Simulation summary

With DFT (r2SCAN), we obtain for an O atom (bonded to 1 In and 2 Ga; 2.77 Å from the defect) at interstitial H (charge -1; as a hydroxyl; nearest metals Ga at 2.4 Å, In at 2.7 Å, Ga at 2.7 Å, In at 2.9 Å and Ga at 3.2 Å) in amorphous phase of InGaZnO₄ (3 K/ps quench) (remark: such values missed their lab check; a learned potential made the glass; it may ionize in a larger cell; metals trap two of the electrons, and in HSE06 such forms are almost never as stable as charge +1) a ¹⁷O quadrupole coupling constant (C_Q) of 6.00 MHz and an electric field gradient asymmetry parameter of 0.12.